Compound	Case	Functional	Isotropic ¹¹B hyperfine coupling constant [MHz]	Axial part b of the boron-11 hyperfine tensor (where A∥ = a + 2b) [MHz]	C_Q(¹¹B) [MHz]	Integrated spin magnetization in the atom's Voronoi volume [electrons]
hexagonal BN	boron–oxygen complex (BN–ON), at the measured lattice, charge 0, spin 1/2, about C1 symmetry, nucleus: B with 1 N at 1.42 Å, 1 O at 1.53 Å and 1 B at 1.55 Å, 1.55 Å from the atom with the most spin	PBEsol on HSE06 geometries	-7.54	9.65	-4.36	0.152